First-principles data

Crystal & Case & Functional & H-In bond distance at the defect in the 64-site cell with one k-point [Å] & net μ$_{spin}$ [Bohr magnetons] \\
\hline
In1 P1 & H$_{\mathrm{i}}$–V$_{\mathrm{P}}$, charge +2, C3v symmetry & DFT-r2SCAN & 1.823 & 0 \\